DFT-r2SCAN predicts that K2RuF6 [P-3m1] has an E_f of -2.59 eV atom⁻¹.

DFT-PBEsol predicts that BaYAg4 [F-43m] has a density of states within about 0.2 eV of the Fermi energy of 0.793 states/eV per atom.

DFT-r2SCAN predicts that monoclinic Cu2GeS3 [Cm] (Imm2 ordered phase) has a density of 4.477 g/cc and a mean NN distance of 2.246 angstrom. As measured, Cu2GeS3 (α, tetragonal) has a density of 4.46 g/cm³ (experimental).

DFT-r2SCAN gives rhombohedral Ti [R-3m] (under uniaxial strain of -1.6% in the [1-100] direction) a density of states within about 0.2 eV of the Fermi energy of 1.087 states/eV per atom, a mean Fermi speed of 2.926 10⁵ m/s, a total energy per atom referenced to zero strain of 2.322 meV per atom and a tension-positive uniaxial stress of -2.298 GPa.